Q: What does hybrid DFT (HSE06) give for MgSnGe<sub>2</sub>O<sub>6</sub> (space group #15)?
A: The smallest interatomic separation is 1.715 Å.

Task: estimate the hybrid DFT (HSE06) result for Mg<sub>2</sub>HfO<sub>4</sub> (magnesium hafnium oxide) (space group #12).
Answer: smallest interatomic separation 1.956 Å

Task: estimate the hybrid DFT (HSE06) result for TiSiO4 (space group P21/c).
Answer: smallest interatomic separation 1.740 Å

Task: estimate the hybrid DFT (HSE06) result for ordered In<sub>0.6</sub>Ga<sub>0.4</sub>As<sub>0.8</sub>Sb<sub>0.2</sub> (space group #8).
Answer: smallest interatomic separation 2.464 Å

Task: estimate the DFT (r2SCAN) result for ordered ScPtGa<sub>1.5</sub>Al<sub>0.5</sub> (space group #8).
Answer: smallest interatomic separation 2.506 Å

Q: What does DFT (r2SCAN) give for a (010)-oriented surface of LaSbP<sub>2</sub> (space group #8) (d<sub>slab</sub> = 4.0 Å) (remark: doubtful: the cells may differ in a second way, such as a distortion that only some of them made, so their differences needn't come from the stated change)?
A: The smallest interatomic separation is 2.449 Å.

Q: What does hybrid DFT (HSE06) give for Pb<sub>3</sub>SnS<sub>4</sub> (lead tin sulfide) (space group #11)?
A: The smallest interatomic separation is 2.621 Å.

Q: What does DFT (r2SCAN) give for Ag5Al6 (space group C2/m)?
A: The smallest interatomic separation is 2.734 Å.